With r2SCAN, we obtain for the complex formed by a hydrogen interstitial and a beryllium-on-gallium substitution (H_i–Be_Ga) in cubic GaAs (charge 0, C3v symmetry, atom: the defect's H, with 1 As and 1 Be as neighbours) an Einstein wavenumber ν̃_E in the stiffest direction with the remaining atoms held fixed of 2090 cm-1, an Einstein wavenumber along the intermediate principal axis (all other atoms fixed) of 367 cm-1 and a ν̃_E (softest axis, all other atoms fixed) of 364 cm-1.
With r2SCAN, we obtain for the complex formed by an oxygen interstitial and a carbon-on-silicon substitution (O_i–C_Si) in β-Si3N4 (charge -2, C1 symmetry, atom: the defect's O, with 1 C as neighbours) (remark: further local modes may be missing) an Einstein wavenumber ν̃_E in the stiffest direction with the remaining atoms held fixed of 1112 cm-1, an Einstein wavenumber along the intermediate principal axis (all other atoms fixed) of 506 cm-1 and a ν̃_E (softest axis, all other atoms fixed) of 284 cm-1.
Calculations on B on C's site next to interstitial O in 4H-SiC (space group P63mc) (4H polytype, charge +1, Cs symmetry, atom: the defect's B, with 1 O and 2 Si as neighbours) with r2SCAN yield an Einstein wavenumber ν̃_E in the stiffest direction with the remaining atoms held fixed of 997 cm-1, an Einstein wavenumber along the intermediate principal axis (all other atoms fixed) of 910 cm-1 and a ν̃_E (softest axis, all other atoms fixed) of 455 cm-1.
Calculations on B on Si's site next to S on Si's site in diamond cubic Si (space group Fd-3m) (charge +1, C3v symmetry, atom: the defect's S, with 3 Si as neighbours) with r2SCAN yield an Einstein wavenumber ν̃_E in the stiffest direction with the remaining atoms held fixed of 274 cm-1, an Einstein wavenumber along the intermediate principal axis (all other atoms fixed) of 272 cm-1 and a ν̃_E (softest axis, all other atoms fixed) of 207 cm-1.
With r2SCAN, we obtain for the complex formed by a phosphorus-on-nitrogen substitution and a calcium-on-gallium substitution (P_N–Ca_Ga) in alpha-GaN (charge +1, C1 symmetry, atom: the defect's P, with 1 N, 3 Ga and 1 Ca as neighbours) an Einstein wavenumber ν̃_E in the stiffest direction with the remaining atoms held fixed of 501 cm-1, an Einstein wavenumber along the intermediate principal axis (all other atoms fixed) of 419 cm-1 and a ν̃_E (softest axis, all other atoms fixed) of 392 cm-1.
With r2SCAN, we obtain for C on Si's site next to a vacancy of Si in α-quartz SiO2 (space group P3221) (charge 0, C1 symmetry, atom: the defect's C, with 4 O as neighbours) (remark: may depend on the cell's size and k-points) an Einstein wavenumber ν̃_E in the stiffest direction with the remaining atoms held fixed of 1020 cm-1, an Einstein wavenumber along the intermediate principal axis (all other atoms fixed) of 970 cm-1 and a ν̃_E (softest axis, all other atoms fixed) of 863 cm-1.
Calculations on a hydrogen interstitial (H_i) in sinoite (Si2N2O) (charge -1, C1 symmetry, atom: the defect's H, with 1 Si as neighbours) with r2SCAN yield an Einstein wavenumber ν̃_E in the stiffest direction with the remaining atoms held fixed of 1965 cm-1, an Einstein wavenumber along the intermediate principal axis (all other atoms fixed) of 1226 cm-1 and a ν̃_E (softest axis, all other atoms fixed) of 988 cm-1.
With r2SCAN, we obtain for a hydrogen interstitial (H_i) in 2H-WS2 (space group P6_3/mmc) (2H polytype, at the measured lattice, charge -1, Cs symmetry, atom: the defect's H, with 1 S as neighbours) an Einstein wavenumber ν̃_E in the stiffest direction with the remaining atoms held fixed of 1507 cm-1, an Einstein wavenumber along the intermediate principal axis (all other atoms fixed) of 798 cm-1 and a ν̃_E (softest axis, all other atoms fixed) of 697 cm-1.
With r2SCAN, we obtain for a hydrogen interstitial (H_i) in HfZrO4 (space group Pc) (polar orthorhombic phase, Hf and Zr in alternate (001) planes, charge -1, C1 symmetry, atom: the defect's H, with 1 Zr, 2 Hf and 5 O as neighbours) an Einstein wavenumber ν̃_E in the stiffest direction with the remaining atoms held fixed of 1551 cm-1, an Einstein wavenumber along the intermediate principal axis (all other atoms fixed) of 1279 cm-1 and a ν̃_E (softest axis, all other atoms fixed) of 1060 cm-1.
With r2SCAN, we obtain for the complex formed by the oxygen self-interstitial and an aluminum-on-zinc substitution (O_i–Al_Zn) in InGaZnO4 (space group P2/m) (Ga and Zn ordered in rows, charge +1, C1 symmetry, atom: the defect's O, with 1 O, 1 Ga and 1 Al as neighbours) an Einstein wavenumber ν̃_E in the stiffest direction with the remaining atoms held fixed of 747 cm-1, an Einstein wavenumber along the intermediate principal axis (all other atoms fixed) of 636 cm-1 and a ν̃_E (softest axis, all other atoms fixed) of 247 cm-1.
With r2SCAN, we obtain for the complex formed by an yttrium-on-titanium substitution and a nitrogen-on-oxygen substitution (Y_Ti–N_O) in anatase (TiO2) (charge +1, C1 symmetry, atom: the defect's N, with 1 O, 2 Ti and 1 Y as neighbours) an Einstein wavenumber ν̃_E in the stiffest direction with the remaining atoms held fixed of 856 cm-1, an Einstein wavenumber along the intermediate principal axis (all other atoms fixed) of 631 cm-1 and a ν̃_E (softest axis, all other atoms fixed) of 254 cm-1.
With HSE06 at r2SCAN's lattice, we obtain for the complex formed by a tantalum-on-hafnium substitution and a nitrogen-on-oxygen substitution (Ta_Hf–N_O) in monoclinic HfO2 (space group P2_1/c) (charge 0, at a 4-fold site of O, C1 symmetry, atom: the defect's N, with 1 Ta, 3 Hf and 4 O as neighbours) an Einstein wavenumber ν̃_E in the stiffest direction with the remaining atoms held fixed of 716 cm-1.